First-principles data

cubic indium monoarsenide (space group F4̄3m), Se at the As position (SeAs), in the q = +1 charge state
functional: HSE06 hybrid DFT
distance from Se to In (the 4 nearest In): 2.76 Å
stretching force constant between Se and In (the 4 nearest In): 2.5 eV/Å²